Task: estimate the BEEF-vdW on rescaled rev-vdW-DF2 geometries result for Br in place of one Si atom in the top plane of the Si-terminated PtSi(011) surface (axes b < a < c, Br relaxes off the site) (remark: the same calculation in rev-vdW-DF2 missed its lab check on pure metals; metastable, as the impurity lies lower away from the site).
Answer: E_sub (Br from HBr(g) − ½H2(g), Si to Si(s)) -0.50 eV and E_segr from a like site at 5.1 Å depth to this site (negative if exothermic) -3.70 eV

Task: estimate the r2SCAN+rVV10 result for an adsorbed aluminum cluster of 6 atoms on clean ZrN(100) (most stable isomer lying flat on the surface).
Answer: shortest Al-Al bond length in the cluster 3.02 Å, nearest-neighbor distance to a surface N atom 2.00 Å, Bader charge transfer from the cluster to the support (positive when the cluster loses electrons) 1.24 e, μ_spin(cluster), Hirshfeld 0.0 μ_B and E_adh, frozen free-cluster reference (positive = bound) 13.75 eV

Task: estimate the DFT (r2SCAN) result for H bound to the N vacancy in tetragonal dititanium nitride (No. 136) (H coordinated by 6 Ti).
Answer: d_min(H-Ti) 2.03 Å and H–vacancy distance (vacancy on the nearest ideal N site) 0.00 Å

Q: What does hybrid DFT (HSE06) give for substitutional Sn on the Se site (Sn_Se) in 2H-tungsten diselenide?
A: The zero-phonon line (ZPL) for electron capture at q = 0 is 0.87 eV, the structural relaxation energy after a defect of charge 0 captures an electron is 0.13 eV, the mean phonon energy of the q → q − 1 electron-capture transition with q = 0 is 18 meV, the lower-bound estimate of the Huang–Rhys parameter S for electron trapping in charge state 0 is 7.3, the classical ΔE_b for nonradiative electron capture at charge 0 is 1.01 eV and the vertical emission energy for radiative electron capture by the 0 state is 0.73 eV.

Task: estimate the r2SCAN+rVV10 result for the etch step (*N)2(*NH)SiBr + HF(g) → (*N)2(*NH)SiF + HBr(g) (HF replacing Br) on (0001) surface of β-Si3N4 terminated by NH2 (6.0 nm⁻²) and NH (6.0 nm⁻²) (supercell cross-section 1.50 nm²).
Answer: ZPE correction to the activation energy from the adsorbed state -0.04 eV, ZPE(TS) − ZPE(separated reactants) 0.03 eV, zero-point energy correction to the adsorption energy prior to reaction 0.06 eV and ZPE correction to the reaction energy (separated reactants → separated products) -0.03 eV

Q: What does rev-vdW-DF2//r2SCAN+rVV10 give for the reaction 1/2 F2(g) → F(surface) on initially bare Ge(100), with buckled dimers (p(2×2)), after adsorbing 4.7 F per nm² (1.28 nm² cell) (remark: r2SCAN+rVV10 missed its lab check on metals)?
A: The coverage-averaged reaction energy, 0 → this coverage is -3.48 eV and the mean ΔE_rxn from 3.1 nm⁻² up to this coverage is -3.42 eV.

Q: What does harmonic transition-state theory on r2SCAN+rVV10//rev-vdW-DF2 give for the elementary step *C6H6 → *cyclo[CCHCHCHCHCH] + *H on the Ru(10-15) facet (remark: the same calculation in rev-vdW-DF2 missed its lab check on barriers)?
A: The log10 of the forward rate coefficient in s⁻¹ at 200 °C is 10.5, the log10 of the forward rate coefficient in s⁻¹ at 300 °C is 10.9, the log10 of the forward rate coefficient in s⁻¹ at 400 °C is 11.1, the log10(k_rev/s⁻¹) at 300 °C, per site at unit coverages is 6.5 and the log10 of the reactive sticking coefficient at 300 °C is 0.0.

Task: estimate the hybrid DFT (HSE06) result for Ti on Al's site in Al7BN8 (Cm) (an ordered alloy, on the 4b site with 4 N neighbours at a mean 1.90 Å) (remark: this method missed its lab check on levels).
Answer: ZPL for capture of a valence-band hole (initial charge state 0) 3.12 eV, d_FC (hole capture, initial charge state 0) 0.83 eV, mean phonon energy of the q → q + 1 hole-capture transition with q = 0 90 meV, lower bound on the Huang–Rhys factor S for hole capture in charge state 0 9.2, classical barrier for nonradiative hole capture in charge state 0 1.58 eV and emission maximum assuming radiative hole capture by a center of charge 0 2.29 eV

Q: What does hybrid DFT (HSE06) give for rhombohedral Ir3La (No. 166) (r2SCAN lattice parameters and atomic positions)?
A: The specific Sharvin conductance, (0001) plane is 0.386 ×10¹⁵ S/m², the specific Sharvin conductance, (10-10) plane is 0.423 ×10¹⁵ S/m², the specific Sharvin conductance, (11-20) plane is 0.422 ×10¹⁵ S/m² and the specific Sharvin conductance, (10-11) plane is 0.424 ×10¹⁵ S/m².

Task: estimate the harmonic transition-state theory on optB88-vdW//rev-vdW-DF2 result for Al(CH2CHCH2)(CH3)* dissociation into Al(CH3)* and CH2CHCH2* on the Al/Ir-terminated IrAl(110) surface (remark: the same calculation in rev-vdW-DF2 missed its lab check on barriers).
Answer: log10 of the forward rate coefficient in s⁻¹ at 200 °C 10.1, log10 of the forward rate coefficient in s⁻¹ at 300 °C 10.5, log10 of the forward rate coefficient in s⁻¹ at 400 °C 10.9 and log10(k_rev/s⁻¹) at 300 °C, per site at unit coverages 5.3

Q: What does DFT (r2SCAN) give for hexagonal wurtzite GaN containing scandium on 33.3% of cation sites, arranged as whole columns along [0001] (unstrained single-domain Ga32Sc16N48 supercell) (remark: not checked against measurements)?
A: The 33 component of the piezoelectric stress tensor e is 1.50 C m⁻², the 31 component of the piezoelectric stress tensor e is -0.48 C m⁻², the 15 component of the piezoelectric stress tensor e is -0.26 C m⁻² and the effective thin-film piezoelectric coefficient e31,f is -1.19 C m⁻².

Q: What does harmonic transition-state theory on r2SCAN+rVV10//rev-vdW-DF2 give for the reaction Cu(iPr-amd)* → Cu(CH3CH(CH2)NC(CH3)NCH(CH3)CH3)* + H* on Al-terminated θ-CuAl2(001) precovered with 21.9 Cu per nm² (1.83 nm² cell, iPr-amd: N,N'-diisopropylacetamidinate) (remark: the same calculation in rev-vdW-DF2 missed its lab check on clean surfaces' barriers; the surface itself rearranges; the layer rearranges into a lower form than its reference; counts from the reactant's rearranged layer; the top may be too high, as its layer is in a higher form than the reactant's; the layer is metastable; may be too fast, as any rise to the separated fragments isn't counted)?
A: The log10 of the forward rate coefficient in s⁻¹ at 200 °C is 2.3, the log10 of the forward rate coefficient in s⁻¹ at 300 °C is 4.1 and the log10 of the forward rate coefficient in s⁻¹ at 400 °C is 5.3.

Q: What does LAK on r2SCAN geometries give for an O atom (bonded to 3 In; 3.54 Å from the defect) at an O vacancy (charge +2; the missing O was bonded to 2 In and 1 Ga; nearest metals In at 2.1 Å, In at 2.2 Å, Ga at 2.2 Å, In at 3.2 Å and In at 3.9 Å) in amorphous In-Ga-Zn oxide (In:Ga:Zn = 4:1:1) (remark: such values missed their lab check; a learned potential made the glass)?
A: The ¹⁷O quadrupole coupling constant (C_Q) is 4.17 MHz.

Task: estimate the ωB97M-V//r2SCAN+rVV10 result for SiH4 adsorbed on Si(110), with one H on each top Si atom (1.25 nm² cell) (remark: not checked against measurements).
Answer: energy of molecular adsorption, with negative values meaning bound -0.19 eV

Task: estimate the a collision-limit estimate on PBE0-D3(BJ) with Lindemann falloff result for the gas-phase reaction cyclo[C(CH3)(SiI3)CHCHCHCH] → cyclo[C(CH3)(SiI2)CHCHCHCH] + I (remark: not checked against measurements).
Answer: log k upper limit (base 10, k in s⁻¹) at 300 °C and 100 Pa N2 -8.4

Q: What does PBEsol on r2SCAN+rVV10 geometries give for a Pca2_1 Hf0.5Zr0.5O2 (110) slab in vacuum (8 cation layers) (1:1 replacement of O with NH on both faces, 3 per face per 37 Å² cell, Hf and Zr occupying alternate planes, polar along c) (remark: not checked against measurements; sensitive to the arrangement of H)?
A: The absolute vacuum-level difference between the two surfaces is 0.00 eV.

Task: estimate the DFT (r2SCAN) result for an O atom (bonded to 3 In and 1 Ga; 3.49 Å from the defect) at an O vacancy (charge 0; the missing O was bonded to 3 In and 1 Ga; nearest metals In at 1.5 Å, Ga at 1.8 Å, In at 2.6 Å, In at 2.7 Å and Ga at 3.2 Å) in low-density amorphous structure of InGaZnO4 at 5.53 grams per cubic centimetre (remark: not checked against measurements; a learned potential made the glass; includes a lasting rearrangement of the glass; with the core hole its sign may differ).
Answer: O 1s binding energy shift without final-state effects, relative to the O average in the defect-free film 0.25 eV and initial-state oxygen 1s core-electron binding energy minus that of the same atom without the defect 0.25 eV

Task: estimate the rev-vdW-DF2 result for the NiSi(010) slab with one N atom substituted at the Si site 3.3 Å below its Ni/Si-terminated surface (crystal axes b, a, c in order of increasing length).
Answer: height of the nitrogen atom over the uppermost atoms of the pristine surface -3.42 Å, N displacement from the ideal lattice site 0.76 Å, shortest N–Si distance 1.89 Å, shortest N–Ni distance 1.96 Å, N Bader charge -1.55 e and largest atomic displacement in the host lattice 0.41 Å

Q: What does harmonic transition-state theory on rev-vdW-DF2 give for the reaction Al(acac)(CH3)2* → Al(CH3)2* + acac* on Rh(111) (acac: acetylacetonate) (remark: this method missed its lab check on barriers; a bond is so stretched that an adsorbate may be little more than its pieces)?
A: The log10 of the forward rate coefficient in s⁻¹ at 200 °C is 2.9, the log10 of the forward rate coefficient in s⁻¹ at 300 °C is 4.9 and the log10 of the forward rate coefficient in s⁻¹ at 400 °C is 6.4.

Q: What does DFT (r2SCAN) give for rhombohedral Ni7Ca3B2 (No. 166) (r2SCAN lattice parameters and atomic positions)?
A: The specific Sharvin conductance, (0001) plane is 0.279 ×10¹⁵ S/m², the specific Sharvin conductance, (10-10) plane is 0.170 ×10¹⁵ S/m², the specific Sharvin conductance, (11-20) plane is 0.169 ×10¹⁵ S/m² and the specific Sharvin conductance, (10-11) plane is 0.176 ×10¹⁵ S/m².

Task: estimate the DFT (PBEsol) result for W at the Σ17 (530)[001] symmetric tilt grain boundary in bcc Mo (one solute atom per 0.87 nm²) (remark: only its sign in r2SCAN was checked against measurements).
Answer: Rice-Wang strengthening energy per solute atom (positive = strengthening, negative = embrittling), solute in its most stable site on either fracture surface -0.01 eV

Q: What does DFT (r2SCAN) give for a Zn atom (neighbours O at 1.90, 1.91, 1.92 and 2.43 Å; nearest metal Ga at 2.96 Å; 4.39 Å from the defect) at an O vacancy (charge +1; the missing O was bonded to 3 Ga; nearest metals Ga at 1.6 Å, Ga at 1.9 Å, Ga at 2.4 Å, Zn at 3.5 Å and Zn at 3.7 Å) in amorphous Ga-Zn oxide (Ga:Zn = 1:2) (remark: a learned potential made the glass; this form is never the stable one in HSE06)?
A: The N_s↑ − N_s↓ in the atom's PAW sphere is 0.002 electrons, the p-electron spin moment of the atom within its PAW sphere is 0.002 electrons and the d-projected spin population within the atomic PAW sphere is 0.002 electrons.

Q: What does r2SCAN + a Boltzmann size-effect model give for ScRu3C (Pm-3m) ((111) top surface, current along [10-1], single crystal with fully diffuse surfaces) (remark: not checked against measurements; its bulk resistivity comes from a calculation that missed its lab check)?
A: The thin-film resistivity at 295 K and 5 nm thickness is 25.1 μΩ cm, the thin-film resistivity at 295 K and 10 nm thickness is 19.1 μΩ cm and the thin-film resistivity at 295 K and 20 nm thickness is 16.0 μΩ cm.

Q: What does PBEsol + Landauer transport give for the F-decorated C54 TiSi2(001)/C54 TiSi2(001) interface (3.4 F atoms nm⁻²) (stacking order from bottom to top, parallel close-packed directions, axes chosen so that a < b < c) (remark: the same calculation in r2SCAN missed its lab check on sharp joins of pure metals; an idealized interface)?
A: The resistance–area product (RA) is 1.99 fΩ m², the average reflection probability R is 51.7 % and the Landauer conductance per unit area is 0.2598 ×10¹⁵ S/m².